DFT results

At the PET-OMat-S (machine-learned potential) level, AgTi$_4$Hf$_2$Sb [Pm] shows an incompressibility of 111 GPa.
At the MACE-MPA-0 (machine-learned potential) level, W2Co3Al3 [P4mm] shows an incompressibility of 175 GPa.
According to PBEsol, Cs2PbCl4 [C2/m] has an incompressibility of 17 GPa.
At the EAM (force field) level, AlPd$_5$ [Cmmm] shows an incompressibility of 162 GPa.
According to PBEsol, Cu$_2$MnB$_4$ [Immm] has an incompressibility of 209 GPa.
According to PET-OMat-S (machine-learned potential), NiCoTa$_4$ [Cccm] has an incompressibility of 209 GPa.
At the r²SCAN level, PdFe$_2$Mn$_3$ [P3m1] (on the lattice of Mn3Fe2Ni) (remark: doubtful: a control may not isolate what it is meant to, or may not be quite as described) shows an incompressibility of 172 GPa.
According to EAM (force field), Fe7Pb [I4/mmm] has an incompressibility of 141 GPa.
At the PET-OMat-S (machine-learned potential) level, Ni$_6$NbSi [P4/mmm] shows an incompressibility of 214 GPa.
At the PET-OMAD-S (machine-learned potential) level, W$_5$Ta$_4$Al [P4/mmm] shows an incompressibility of 229 GPa.
According to PET-OMAD-S (machine-learned potential), ordered YAl$_{1.5}$In$_{0.5}$N$_3$ [P1] has an incompressibility of 150 GPa.
According to MACE-MPA-0 (machine-learned potential), Cu$_3$AgNi [Cm] has an incompressibility of 128 GPa.
According to MACE-MPA-0 (machine-learned potential), Pt$_3$Ta [I4/mmm] has an incompressibility of 286 GPa.
According to HSE06, BaTaP2 [R-3m] has an incompressibility of 92 GPa.
At the EAM (force field) level, Pt$_7$Ti [Fm$\bar{3}$m] shows an incompressibility of 252 GPa.
At the r²SCAN level, BiIn$_3$Ag$_2$ [Fmm2] shows an incompressibility of 57 GPa.
At the PET-OMAD-S (machine-learned potential) level, ordered Zn$_{0.75}$Hg$_{0.25}$S$_{0.25}$Se$_{0.75}$ [Pm] shows an incompressibility of 61 GPa.
At the r²SCAN level, Pd$_4$VTi [C2/m] shows an incompressibility of 193 GPa.
According to MACE-MPA-0 (machine-learned potential), Sc$_3$O [P6$_3$22] has an incompressibility of 97 GPa.
At the r²SCAN level, VCu3 [Pmmn] shows an incompressibility of 180 GPa.
According to PET-MAD-S 1.6 (machine-learned potential), ZrCdN$_2$ [I4$_1$/amd] (on the lattice of MgZrN2) has an incompressibility of 283 GPa.
At the PET-OMat-S (machine-learned potential) level, Ba$_3$GeS$_4$ [P4/mmm] shows an incompressibility of 42 GPa.
At the MACE-MPA-0 (machine-learned potential) level, CrPt5P [P4/mmm] shows an incompressibility of 220 GPa.
According to r²SCAN, LaSH [P-6m2] has an incompressibility of 83 GPa.
At the MACE-MPA-0 (machine-learned potential) level, Ba2CaSeO6 [Fm-3m] shows an incompressibility of 97 GPa.
At the r2SCAN+rVV10 level, TiZrS2Se2 [P-3m1] shows an incompressibility of 37 GPa.
At the EAM (force field) level, AgNi$_4$Pt$_5$ [P4/mmm] shows an incompressibility of 198 GPa.
According to PET-OMAD-S (machine-learned potential), SnRhHf [Pnma] has an incompressibility of 128 GPa.
At the MACE-MPA-0 (machine-learned potential) level, Co$_4$MnTi [F$\bar{4}$3m] shows an incompressibility of 163 GPa.
At the PET-OMAD-S (machine-learned potential) level, ordered SnZnSe$_{0.5}$Te$_{1.5}$ [Cmmm] shows an incompressibility of 53 GPa.
At the PET-MAD-S 1.6 (machine-learned potential) level, AgScO$_2$ [P6$_3$/mmc] shows an incompressibility of 130 GPa.
At the PET-OMat-S (machine-learned potential) level, GaPd$_8$Co$_2$ [C2/m] shows an incompressibility of 149 GPa.